1. BaSrCuO2Se (I4/mmm), +1.5% biaxial strain in the (001) plane, other dimensions held: HSE06 electronic density of states near the Fermi level (within about 0.4 eV) 0.264 states/eV per atom, E_strain 5.741 meV/atom, ⟨σ∥⟩ (tension positive) 3.047 GPa
2. HfTiMoPd intermetallic (P4mm, no. 99): HSE06 ΔHf -0.5 eV atom⁻¹
3. HfZrTi2Si4 (Pm): HSE06 calculated electronic band gap 0.0 eV
4. titanium hafnium germanide TiHfGe (P4/nmm, no. 129): HSE06 (remark: doubtful: it includes the strain energy of another functional's geometry) ΔHf -0.4 eV atom⁻¹
5. Cu₃In intermetallic (I4/mmm, no. 139): HSE06 lowest q = 0 optical phonon frequency ν_opt (minus sign if imaginary) 106.5 1/cm
6. ZnSiO₃ (zinc metasilicate) (R-3c, no. 167): PBEsol ΔHf -2.0 eV atom⁻¹; vs lab value: ZnSiO3 (phase not stated): formation enthalpy = -1260 kJ/mol (298 K)
7. cobalt bismuth telluride CoBiTe (Pmn2₁, no. 31): r2SCAN+rVV10 electronic density of states near the Fermi level (within about 0.2 eV) 0.390 states/eV per atom
8. CoCu₂Ag₂ intermetallic (P3m1, no. 156), at 16 gigapascals: r2SCAN+rVV10 electronic density of states near the Fermi level (within about 0.2 eV) 0.353 states/eV per atom, spin polarization near the Fermi level -21.80 %, maximum spin magnetic moment on a single atom 1.892 μB